With PW91, we obtain for Mg6SnSb (Amm2) (remark: doubtful) a density of states within about 0.2 eV of the Fermi level of 0.417 states/eV per atom.
Calculations on N4 Nb2 Ta1 Zr1 (P3m1, no. 156) (+2.4% biaxial strain in the (0001) plane) with LDA (VWN) yield a density of states within about 0.2 eV of the Fermi level of 0.267 states/eV per atom.
With DFT-PBEsol, we obtain for Co7 Cu3 (Amm2, no. 38) a density of states within about 0.2 eV of the Fermi level of 0.798 states/eV per atom, a spin polarisation near the Fermi level of -56.43 % and a largest spin moment on one atom of 1.644 μB.
Calculations on hexagonal ZrP (P63/mmc) with rSCAN yield a density of states within about 0.2 eV of the Fermi level of 0.276 states/eV per atom.